Calculated properties

DFT (LDA) predicts that neutral Hg on the Cd site (site 1 of 2) in monoclinic Cd₂HgZn₃Se₆ (space group Cm) (36-atom supercell) has a computed E_LUMO − E_HOMO of 0.164 eV.